| crystal | space group | case | functional | remark | result |
|---|---|---|---|---|---|
| Al | Fm-3m, #225 | substitutional-interstitial Mn-H pair (Mn on the Al site), supercell size: 108 sites | RPBE on rescaled r2SCAN geometries | not checked against measurements; the functionals find different magnetic states; may not be converged with the k-mesh | binding energy (most stable structure identified, positive for attraction and negative for repulsion) 0.121 eV |
| NiSi | Pnma, #62 | Ga_Si–O_Ni pair with O off-center, MnP-type lattice, 96-site simulation cell, pair at r = 1.96 Å, nominal site separation 2.36 Å, coordination shells share no host atoms, 2 Si around O | r2SCAN | not checked against measurements; may include binding to the vacancy beside O | binding energy Eb (positive values indicate an attractive interaction) -0.187 eV |
| Cu | Fm-3m, #225 | Zr-F complex formed by replacing two Cu atoms with one Zr and one F, 108-site supercell, pair separation 4.49 Å, ideal site separation 4.37 Å, 1 common host neighbor | RPBE on rescaled r2SCAN geometries | the same calculation in r2SCAN missed its lab check on indium's pairs in Cu and Ag; the interaction reaches far, so further shells and periodic images may matter | binding energy Eb (positive values indicate an attractive interaction) 0.077 eV |
| Ru | P63/mmc, #194 | complex of an interstitial C atom and a substitutional S_Ru defect, pair at 2.45 Å in a cell of 96 lattice sites, no bridging host atoms, 5 Ru in the first shell of C | PBEsol on rescaled r2SCAN geometries | not checked against measurements; the interaction reaches far, so further shells and periodic images may matter | binding energy Eb (positive values indicate an attractive interaction) 0.484 eV |
| Mo | Im-3m | C-F pair (interstitial C and F off-centre on a vacant Mo site), 108-site supercell, 2.51 Å apart, sharing no host neighbours, C beside 5 Mo, F beside 5 Mo | r2SCAN | not checked against measurements; may include binding to the vacancy beside F; the interaction reaches far, so further shells and periodic images may matter | binding energy Eb (positive values indicate an attractive interaction) 1.535 eV |
| Hf single atom + 21.8° 5/7 tilt GB (N-N bonds) in free-standing h-BN monolayer | - | - | RPBE on r2SCAN+rVV10 geometries | the same calculation in r2SCAN+rVV10 missed its lab check | binding energy at the most stable site, relative to the free atom (positive = bound) 4.48 eV; energy relative to an adatom on the pristine sheet at its deepest site -4.36 eV |
| Ir | Fm-3m | Ti-H pair (Ti on Ir's site and interstitial H), 108-site supercell | RPBE on rescaled r2SCAN geometries | not checked against measurements | binding energy (most stable structure identified, positive for attraction and negative for repulsion) 0.147 eV |
| RuAl | Pm-3m, #221 | N_i-O_i defect pair, CsCl type structure, 108-site supercell, 4.22 Å apart, sharing 1 host neighbour, N beside 2 Al and 4 Ru, O beside 2 Al and 3 Ru | r2SCAN | not checked against measurements; the interaction reaches far, so further shells and periodic images may matter | binding energy Eb (positive values indicate an attractive interaction) -0.086 eV |